First-principles data

Task: estimate the r2SCAN+rVV10 result for the (530) surface of BaCu2Al3 (space group Cmcm) (remark: perhaps lowered by a distortion).
Answer: surface energy 1.15 J/m2

Q: What does DFT (r2SCAN) give for the (001) facet of HfVIr (space group Cmcm)?
A: The surface energy is 2.72 J/m2.

Q: What does r2SCAN+rVV10 give for the (1-11) facet of Bi(N3)3 (space group P-1)?
A: The surface energy is 0.35 J/m2.

Task: estimate the DFT (r2SCAN) result for the (210) facet of Nb3Ru5B2 (space group P4/mbm).
Answer: surface energy 3.09 J/m2

Q: What does DFT (r2SCAN) give for the (130) surface of K8Ag8Bi7GaCl40 (space group P-1)?
A: The surface energy is 0.12 J/m2.

Q: What does DFT (r2SCAN) give for the (131) surface of La6CoPb2 (space group Amm2)?
A: The surface energy is 0.74 J/m2.

Q: What does DFT (r2SCAN) give for the (101) facet of Ti3O5 (space group C2/m)?
A: The surface energy is 1.04 J/m2.

Q: What does DFT (r2SCAN) give for the (110) surface of Li2Cu4S3 (space group C2/m)?
A: The surface energy is 0.43 J/m2.

Task: estimate the DFT (r2SCAN) result for the (210) facet of rutile WO2.
Answer: surface energy 1.72 J/m2

Q: What does DFT (r2SCAN) give for the (10-13) facet of HfZrN (space group P3m1)?
A: The surface energy is 2.13 J/m2.

Task: estimate the DFT (r2SCAN) result for the (11-22) surface of RbP3O8 (space group P-3).
Answer: surface energy 0.48 J/m2

Task: estimate the DFT (r2SCAN) result for the (11-1) facet of CuSn2As3 (space group Cc).
Answer: surface energy 0.60 J/m2

Q: What does DFT (r2SCAN) give for the (111) surface of Mn15Ni16Sn (space group Fm-3m)?
A: The surface energy is 2.04 J/m2.

Q: What does DFT (PBEsol) give for the (10-10) surface of RbMo3S3 (space group P63/m)?
A: The surface energy is 0.16 J/m2.

Task: estimate the DFT (r2SCAN) result for the (102) facet of Ag2InGaS4 (space group I-4).
Answer: surface energy 0.50 J/m2

Task: estimate the r2SCAN+rVV10 result for the (001) facet of PbLa5Te4 (space group I4/m).
Answer: surface energy 0.63 J/m2